DFT-HSE06 gives the B_Si–Crᵢ center in Si (charge 0, spin 5/2, about C3v symmetry, nucleus: Si with 4 Si at 2.34 to 2.36 Å, 4.81 Å from the atom with the most spin, mean of 3 alike) (remark: the isotropic part lacks core polarization) a ²⁹Si isotropic hyperfine coupling constant of -4.43 MHz and a ²⁹Si anisotropic hyperfine parameter b (with A∥ = a + 2b) of -0.30 MHz.
PBEsol on HSE06 geometries gives the B_Si–O_C center in 4H-SiC (4H polytype, charge 0, spin 1/2, on the hexagonal site of C and the quasi-cubic site of Si, about Cs symmetry, nucleus: Si with 4 C at 1.88 to 1.92 Å, 2.63 Å from the atom with the most spin) (remark: the isotropic part lacks core polarization) a ²⁹Si isotropic hyperfine coupling constant of -6.09 MHz and a ²⁹Si anisotropic hyperfine parameter b (with A∥ = a + 2b) of -1.96 MHz.